DFT results

crystal, space group, system, functional, remark, result
Zr2Sn2SSe7, Cm, -, PBE+D3(BJ), doubtful, electronic density of states near the Fermi level (within about 0.4 eV) 0.241 states/eV per atom
D8m Mo5Si3, -, +0.5% (001) biaxial strain, AM05, -, electronic density of states near the Fermi level (within about 0.4 eV) 0.620 states/eV per atom; strain energy per atom 1.178 meV atom⁻¹; mean biaxial stress (tension positive) 2.658 GPa
Fe7Pt8Ni, "Cmmm, orthorhombic", under an applied pressure of 8 GPa, LDA (VWN), -, electronic density of states near the Fermi level (within about 0.4 eV) 0.975 states/eV per atom; spin polarization around the Fermi energy -21.82 %; largest single-site spin moment (m_max) 2.799 Bohr magnetons
Fe4Co3Ni, P4/mmm, P4/mmm order with 33% unlike pairs, RPBE, -, electronic density of states near the Fermi level (within about 0.4 eV) 0.881 states/eV per atom; spin polarization around the Fermi energy -65.67 %; largest single-site spin moment (m_max) 2.802 Bohr magnetons
MoAl2, I41/amd, at 6 GPa, r2SCAN+rVV10, "doubtful: the average over energy may be far from the value at the Fermi level itself, and can even change the other way", electronic density of states near the Fermi level (within about 0.4 eV) 0.666 states/eV per atom
Zr2S3Se, P-6m2, -, optB88-vdW, doubtful, electronic density of states near the Fermi level (within about 0.4 eV) 0.251 states/eV per atom
Pt8GeSi3, "P2/m, monoclinic", -, GGA-PBE, -, electronic density of states near the Fermi level (within about 0.4 eV) 0.273 states/eV per atom
WSiC2, "P3m1, trigonal", "under uniaxial strain of -1.5% in the [11-20] direction, other dimensions fixed", GGA-PBEsol, -, electronic density of states near the Fermi level (within about 0.4 eV) 0.332 states/eV per atom; strain energy per atom 3.530 meV atom⁻¹; longitudinal stress in uniaxial tension (+) or compression (−) -6.574 GPa
CdGeAs2, Amm2, -, revPBE, -, electronic density of states near the Fermi level (within about 0.4 eV) 0.272 states/eV per atom
Hf4CN2, "Cmme, orthorhombic", -, GGA-PBE, -, electronic density of states near the Fermi level (within about 0.4 eV) 0.463 states/eV per atom
BaSrPt10, "P6/mmm, hexagonal", +2% (0001) biaxial strain, LAK, -, electronic density of states near the Fermi level (within about 0.4 eV) 0.729 states/eV per atom; strain energy per atom 8.054 meV atom⁻¹; mean biaxial stress (tension positive) 3.158 GPa
Sn5Ge5Si2, "Cm, monoclinic", -, PBE+D3(BJ), -, electronic density of states near the Fermi level (within about 0.4 eV) 0.104 states/eV per atom
MnFeNi6, "P4/mmm, tetragonal", -, DFT-LDA, -, electronic density of states near the Fermi level (within about 0.4 eV) 1.042 states/eV per atom; spin polarization around the Fermi energy -9.28 %; largest single-site spin moment (m_max) 2.812 Bohr magnetons
AuCu5Sn6, "C2/m, monoclinic", +1% uniaxial strain parallel to [100], GGA-PBEsol, -, electronic density of states near the Fermi level (within about 0.4 eV) 0.342 states/eV per atom; strain energy per atom 0.503 meV atom⁻¹; longitudinal stress in uniaxial tension (+) or compression (−) 0.805 GPa
Ti2S3Te, P3m1, on the lattice of Mo2S3Te, rev-vdW-DF2, doubtful, electronic density of states near the Fermi level (within about 0.4 eV) 0.605 states/eV per atom; spin polarization around the Fermi energy 12.02 %
Li2AgGe, "R-3m, rhombohedral", under an applied pressure of 6 GPa, r²SCAN, -, electronic density of states near the Fermi level (within about 0.4 eV) 0.156 states/eV per atom
MgCo2, "P6_3/mmc, hexagonal", ferromagnetic, DFT-LDA, doubtful, electronic density of states near the Fermi level (within about 0.4 eV) 1.154 states/eV per atom
ZrNbRu2Si2, Pm, +2% biaxial strain in the (010) plane, WC, -, electronic density of states near the Fermi level (within about 0.4 eV) 0.723 states/eV per atom
Nb3TaO8, "C222, orthorhombic", -, GGA-PBE, -, electronic density of states near the Fermi level (within about 0.4 eV) 0.203 states/eV per atom
W2Re2S3Te5, "Pm, monoclinic", -, GGA-PBE, -, electronic density of states near the Fermi level (within about 0.4 eV) 0.381 states/eV per atom
Cu2NiSe3, "P-6m2, hexagonal", -, GGA-PBE, -, electronic density of states near the Fermi level (within about 0.4 eV) 0.665 states/eV per atom; spin polarization around the Fermi energy -15.23 %; largest single-site spin moment (m_max) 0.408 Bohr magnetons
TaNbTiN3, "P-6m2, hexagonal", +2% uniaxial strain parallel to [11-20], revTPSS, -, electronic density of states near the Fermi level (within about 0.4 eV) 0.362 states/eV per atom; strain energy per atom 5.976 meV atom⁻¹; longitudinal stress in uniaxial tension (+) or compression (−) 9.615 GPa
Ca3Cu2O4Cl2, "I4/mmm, tetragonal", -, DFT-LDA, doubtful, electronic density of states near the Fermi level (within about 0.4 eV) 0.138 states/eV per atom
Sc3P2, "P4/m, tetragonal", -0.5% (001) biaxial strain, DFT-LDA, -, electronic density of states near the Fermi level (within about 0.4 eV) 0.855 states/eV per atom